compound; system; functional; remark; result
gas-phase reaction HfCl4 + Si(OH)3(Si(OH)3) → Hf(Si(OH)3)Cl3 + SiCl(OH)3; "second reactant: a molecular model of an oxygen vacancy, which is an Si-Si bond; surface modeled: silica"; transition-state theory with Eckart tunneling on ωB97M-V//ωB97X-D3(BJ); "not checked against measurements; the pair has a much lower bound form, so the molecule may stay on the site instead; another of the model's groups binds in the highest saddle, which may lie too low; a lower saddle may exist; the pair may be trapped as a complex"; "log10 of the rate constant in cm³ molecule⁻¹ s⁻¹ (100 °C, high-pressure limit) -23.0; log10 of the rate constant in cm³ molecule⁻¹ s⁻¹ (200 °C, high-pressure limit) -21.5; log10 of the rate constant in cm³ molecule⁻¹ s⁻¹ (300 °C, high-pressure limit) -20.6; log10 of the rate constant in cm³ molecule⁻¹ s⁻¹ (400 °C, high-pressure limit) -19.9"
clean Al(111) surface; "Ru atom (in C5H5Ru; bonded to 5 C, and to 4 Al of the surface) of the adsorbed product of the step RuCp2 → Ru(C5H5)* + C5H5*, coverage 0.91 × 10¹⁴ cm⁻²"; r2SCAN on r2SCAN+rVV10 geometries; the product may have lower forms; "Bader charge of Ru (ground state) -1.98 e; Bader charge of Ru (with the core hole, counting its charge) -1.91 e; adsorbate's gain of Bader electrons with the core hole (which overstates the charge transfer) 0.84"
reaction Pt(CH3)3(Cp)* → Pt(CH3)3* + (Cp)* on Si-terminated PtSi(011) (axes b < a < c) precovered with 3.8 CH3 per nm²; periodic surface cell of 1.58 square nanometres; r2SCAN+rVV10//rev-vdW-DF2; "the same calculation in rev-vdW-DF2 missed its lab check on clean surfaces' barriers; the barrier may be too high, as the path starts above the reactants' lowest state; the saddle has no imaginary mode on a rigid slab; the clean surface's value is doubtful; it binds differently on the clean surface; further bonds break past the saddle"; energy of the transition state less that on the clean surface, both relative to the gas -0.23 eV
amorphous gallium-zinc oxide (5:1 Ga:Zn); "O atom (neighbours Ga at 1.85 Å (which has 4 O), Ga at 1.90 Å (4 O), Ga at 1.91 Å (5 O); 2.31 Å from the defect) at an O vacancy with one H 2.1 Å away (charge -1; as H on metal; the missing O was bonded to 3 Ga; the metals nearest to the vacant site are Ga at 1.5 Å, Ga at 1.7 Å, Ga at 2.5 Å, Ga at 3.5 Å and Zn at 3.5 Å)"; r2SCAN ΔSCF; "not checked against measurements; a learned potential made the glass; metals trap two of the electrons; without the cell's charged background, about 0.2 eV higher per unit of positive charge"; core-level O 1s binding-energy shift (relative to its element's mean in the defect-free film) -0.58 eV
monoclinic hafnium oxide; pair made of an Al-on-Hf substitution and an Al-on-Hf substitution, total magnetization (μB): 1 for q = -1, 0 for q = -2, metastable minimum for q = -2; r2SCAN meta-GGA; "one charge is never the lowest (negative U); such barriers missed their lab check, and real ones can be far lower"; classical capture barrier from the configuration-coordinate curves (electron capture at charge -1) 1.68 eV
Mo48Si12O40 in the amorphous state; generated by melt quenching; LDA on PBEsol geometries; "its elements have begun to separate, so it may depend on the cell's size; a learned potential made the glass"; density of states at the Fermi level 0.39 states/(eV atom)
gas-phase dissociative electron attachment e⁻ + NbF5(NMe3) → NbF4(NMe3)⁻ + F; -; r2SCAN-D4//ωB97X-D3(BJ); not checked against measurements; thermochemical threshold energy at 0 K 5.17 eV
amorphous phase of GeSe2; reaction Ge-Se + H2O → Ge-OH + H-Se of one molecule with one Ge-Se bond, single reaction site picked for a low TS: breaking bond 2.34 Å, first shell of attacked Ge 4 Se, first shell of leaving Se 2 Ge, angle at leaving atom 103°; r2SCAN+rVV10; "not checked against measurements; a learned potential made the glass"; energy of the molecule beside the bond before it reacts (relative to the free gas and the empty glass) 0.00 eV